a-InGaZnO4 slab with 6.9 surface OH per nm², tetrakis(dimethylamido)hafnium adsorbed on a full inhibitor layer of (dimethylamino)trimethylsilane (bound by SiMe3(NMe2) + H* → SiC3H9* + C2H7N; 3.4 per nm²), less one molecule per cell,, 1.16 nm² cell by r2SCAN+rVV10 (remark: one patch of a glass that a learned potential made; the slab has a lower form) => closest approach of the molecule's H to any surface O atom 2.36 angstrom, height of the precursor Hf atom above the topmost heavy atom of the undisturbed layer 2.4 angstrom, Bader net charge of the adsorbate 0.00 e
methylated amorphous SiO2 (a model of SiOCH), with 2.8 Si-CH3 and 1.4 OH per nm², dicarbonyl(cyclopentadienyl)(ethyl)ruthenium adsorbed on a full inhibitor layer of acetic acid (bound by AcOH + OH* → C2H3O2* + H2O; 0.7 per nm²), 1.45 nm² cell by r2SCAN+rVV10 (remark: one patch of a glass that a learned potential made; the slab may have a lower form) => closest approach of the molecule's H to any surface O atom 2.35 angstrom, height of the precursor Ru atom above the topmost heavy atom of the undisturbed layer 1.6 angstrom, Bader net charge of the adsorbate 0.00 e
a-TiO2 slab with 4.1 surface OH per nm², H2 adsorbed on a full inhibitor layer of acetic acid (bound by AcOH + OH* → C2H3O2* + H2O; 4.1 per nm²), 1.46 nm² cell by r2SCAN+rVV10 (remark: one patch of a glass that a learned potential made) => closest approach of the molecule's H to any surface O atom 2.71 angstrom, Bader net charge of the adsorbate 0.00 e
a-Si3N4 slab terminated by NH2 (4.3 nm⁻²) and NH (4.3 nm⁻²), H2O adsorbed on a full inhibitor layer of acetylacetone (enol) (bound by Hacac + NH2* → C5H7O2* + NH3; 3.4 per nm²), 1.16 nm² cell by r2SCAN+rVV10 (remark: one patch of a glass that a learned potential made; the slab has a lower form) => closest approach of the molecule's H to any surface O atom 1.76 angstrom, Bader net charge of the adsorbate -0.03 e
amorphous MoO3, OH coverage 4.1 nm⁻² (native MoOx model), H2O adsorbed on a full inhibitor layer of (dimethylamino)trimethylsilane (bound by SiMe3(NMe2) + H* → SiC3H9* + C2H7N; 2.7 per nm²), 1.46 nm² cell by r2SCAN+rVV10 (remark: one patch of a glass that a learned potential made) => closest approach of the molecule's H to any surface O atom 1.88 angstrom, Bader net charge of the adsorbate -0.02 e
a-HfO2 slab with 6.7 surface OH per nm², H2 adsorbed on a full inhibitor layer of (dimethylamino)trimethylsilane (bound by SiMe3(NMe2) + H* → SiC3H9* + C2H7N; 2.5 per nm²), 1.19 nm² cell by r2SCAN+rVV10 (remark: one patch of a glass that a learned potential made) => closest approach of the molecule's H to any surface O atom 2.48 angstrom, Bader net charge of the adsorbate -0.01 e
OH-terminated a-WO3 (4.1 OH/nm²) as a model for tungsten native oxide, tetrakis(dimethylamido)hafnium adsorbed on a full inhibitor layer of bis(dimethylamino)dimethylsilane (bound by SiMe2(NMe2)2 + 2 H* → SiC4H13N* + C2H7N; 2.0 per nm²), less one molecule per cell,, 1.46 nm² cell by r2SCAN+rVV10 (remark: one patch of a glass that a learned potential made) => closest approach of the molecule's H to any surface O atom 2.42 angstrom, height of the precursor Hf atom above the topmost heavy atom of the undisturbed layer 1.5 angstrom, Bader net charge of the adsorbate 0.02 e
Cu2O(100) with 5.6 bridging OH per nm² (a model of copper's native oxide), carrying the product of Ru(EtCp)2 → C14H17Ru* + H* (by C-H scission, and then H2O leaves to the gas, taking the surface's OH with it), H2 adsorbed, 1.43 nm² cell by r2SCAN+rVV10 (remark: the precursor's own reaction is doubtful; the reference surface relaxed to a lower form) => closest approach of the molecule's H to any surface O atom 2.50 angstrom, Bader net charge of the adsorbate 0.00 e